Computed values

| Compound | Space group | Functional | Remark | Result |
|---|---|---|---|---|
| orthorhombic Pb7In16TiO40 | Fmm2 | hybrid DFT (HSE06) | - | computed E_gap with SO coupling 1.84 eV |
| monoclinic Cu4Al3Sb(SO4)8 | C2/m | r²SCANh | - | computed E_gap with SO coupling 3.57 eV; crystal density 3.24 g/cc; energy relative to competing phases 85 meV/atom |
| triclinic Cs8Sm7ScGe8Se32 | P1 | HSEsol | 4f levels left out | computed E_gap with SO coupling 2.43 eV |
| Sc15In16GaO48 | R3 | r²SCANh | - | computed E_gap with SO coupling 4.64 eV; crystal density 5.77 g/cc; energy relative to competing phases 40 meV/atom |
| tetragonal Al32Si16Te15Se | P-4 | HSEsol | - | computed E_gap with SO coupling 1.37 eV; crystal density 3.34 g/cc; energy relative to competing phases 45 meV/atom |
| triclinic CaAg8Cd3Zn12Ga8S32 | P1 | r²SCANh | - | computed E_gap with SO coupling 2.72 eV; crystal density 4.38 g/cc; energy relative to competing phases 20 meV/atom |
| YIn7Al24P32 | P-43m | r²SCANh | - | computed E_gap with SO coupling 2.44 eV; crystal density 3.02 g/cc; energy relative to competing phases 45 meV/atom |
| cubic Ga8BiAs7 | F-43m | HSEsol | - | computed E_gap with SO coupling 0.31 eV; crystal density 5.76 g/cc; energy relative to competing phases 34 meV/atom |
| monoclinic Cu16Cd7SnSi8Se24S8 | Cm | HSEsol | - | computed E_gap with SO coupling 1.60 eV; crystal density 5.26 g/cc; energy relative to competing phases 18 meV/atom |
| CdZn15Si8O40 | P1 | hybrid DFT (HSE06) | - | computed E_gap with SO coupling 4.24 eV |
| NaCu11Nb4Te16 | I-42m | HSEsol | - | computed E_gap with SO coupling 1.44 eV; crystal density 6.03 g/cc; energy relative to competing phases 33 meV/atom |
| Mg8Hg8Zn16Se31S | Cm | HSEsol | - | computed E_gap with SO coupling 1.79 eV; crystal density 5.62 g/cc; energy relative to competing phases 26 meV/atom |